Compound  Symmetry  System  Functional  Remark  ⁷³Ge Fermi contact hyperfine interaction [MHz]  ⁷³Ge anisotropic hf coupling A$_{aniso}$ (A∥ = A$_{iso}$ + 2A_aniso) [MHz]
zincblende SiGe  -  $\mathrm{Cu_{i}}$, an ordered alloy, charge 0, spin 1/2, about Td symmetry, nucleus: Ge with 4 Si at 2.40 to 2.41 Å, 4.86 Å from the atom with the most spin, mean of 4 alike  DD-PBE0 on HSE06 geometries  probably depends on the cell's size; the isotropic part lacks core polarization  -31.6  -0.86
diamond-cubic Ge  Fd-3m  vacancy of Ge next to a vacancy of Ge, at the measured lattice, charge -1, spin 1/2, about Cs symmetry, nucleus: Ge with 4 Ge at 2.45 to 2.50 Å, 2.5 Å from the atom with the most spin, mean of 2 alike, the higher in isotropic coupling's size of 2 such  HSE06  this charge is never the stable one; may be spin-contaminated; the isotropic part lacks core polarization  -16.8  -2.85
α-quartz germanium oxide  No. 152  $\mathrm{H_{i}}$–$\mathrm{V_{O}}$ complex, charge 0, spin 1/2, about C1 symmetry, nucleus: Ge with 3 O at 1.78 to 2.17 Å, 2.78 Å from the atom with the most spin  HSE06  this charge is never the stable one; the isotropic part lacks core polarization  -623  -2.81